Simulation summary

With PBEsol on HSE06 geometries, we obtain for the germanium-fluorine pair (Ge_Si–F_O) in α-quartz silicon dioxide (charge 0, spin 1/2, about C1 symmetry, nucleus: F with 1 Si at 1.58 Å, part of the defect, 2.93 Å from the atom with the most spin) (remark: in a test radical the isotropic part was over 25% off the all-electron value) an isotropic ¹⁹F hyperfine coupling constant of 12.7 MHz and an anisotropic ¹⁹F hyperfine constant b (A∥ = a + 2b) of 1.61 MHz. With HSE06 hybrid DFT, we obtain for the fluorine-vacancy pair (F_i–V_Si) in c-elemental silicon (charge -1, spin 1, about C3v symmetry, nucleus: F with 1 Si at 1.63 Å, part of the defect, 2.82 Å from the atom with the most spin) (remark: rough, as it's sensitive to the k-mesh; in a test radical the isotropic part was over 25% off the all-electron value) an isotropic ¹⁹F hyperfine coupling constant of -1.88 MHz and an anisotropic ¹⁹F hyperfine constant b (A∥ = a + 2b) of -7.22 MHz. With DD-PBE0 on HSE06 geometries, we obtain for F on O's site next to interstitial F in InGaZnO4 (P2/m) (Ga and Zn ordered in rows, charge +1, spin 1/2, on the O site with 2 Ga and 2 Zn at a mean 1.99 Å, about C1 symmetry, nucleus: F with 1 Ga at 1.91 Å and 2 Zn at 1.95 to 2.07 Å, part of the defect, 2.33 Å from the atom with the most spin) an isotropic ¹⁹F hyperfine coupling constant of 25.2 MHz, an anisotropic ¹⁹F hyperfine constant b (A∥ = a + 2b) of 37.9 MHz and a Voronoi atomic spin population ρ of 0.016 electrons. With HSE06 hybrid DFT, we obtain for the fluorine-oxygen pair (F_i–O_C) in 4H-carborundum (4H polytype, charge 0, spin 1/2, on the quasi-cubic site of C, about Cs symmetry, nucleus: F with 2 Si at 1.67 to 1.98 Å, part of the defect, 1.98 Å from the atom with the most spin) (remark: in a test radical the isotropic part was over 25% off the all-electron value) an isotropic ¹⁹F hyperfine coupling constant of 493 MHz and an anisotropic ¹⁹F hyperfine constant b (A∥ = a + 2b) of 8.36 MHz. Calculations on the fluorine-nitrogen pair (F_i–N_O) in monoclinic hafnium dioxide (P21/c, #14) (charge -1, spin 1/2, on the O site with 3 Hf at a mean 2.08 Å, about C1 symmetry, nucleus: F with 1 N at 2.15 Å, 3 Hf at 2.20 to 2.57 Å and 3 O at 2.34 to 2.46 Å, part of the defect, 2.15 Å from the atom with the most spin) with DD-PBE0 on HSE06 geometries (remark: this charge is never the stable one) yield an isotropic ¹⁹F hyperfine coupling constant of 562 MHz, an anisotropic ¹⁹F hyperfine constant b (A∥ = a + 2b) of 150 MHz and a Voronoi atomic spin population ρ of 0.084 electrons. Calculations on the vacancy-fluorine pair (V_Ga–F_N) in wurtzite gallium(III) nitride (P63mc, #186) (charge +2, spin 3/2, about Cs symmetry, nucleus: F with 3 Ga at 2.09 to 2.14 Å, part of the defect, 3.56 Å from the atom with the most spin) with HSE06 hybrid DFT (remark: a state with opposed spins is lower; the ground state is unsure; in a test radical the isotropic part was over 25% off the all-electron value) yield an isotropic ¹⁹F hyperfine coupling constant of 0.26 MHz and an anisotropic ¹⁹F hyperfine constant b (A∥ = a + 2b) of 2.20 MHz. With HSE06 hybrid DFT, we obtain for the fluorine-nitrogen pair (F_i–N_O) in bixbyite indium sesquioxide (Ia-3, #206) (charge -1, spin 1/2, about C1 symmetry, nucleus: F with 4 In at 2.22 to 2.41 Å and 4 O at 2.44 to 2.53 Å, part of the defect, 4.14 Å from the atom with the most spin) (remark: a lower, rearranged state exists; in a test radical the isotropic part was over 25% off the all-electron value) an isotropic ¹⁹F hyperfine coupling constant of -4.48 MHz and an anisotropic ¹⁹F hyperfine constant b (A∥ = a + 2b) of 0.63 MHz.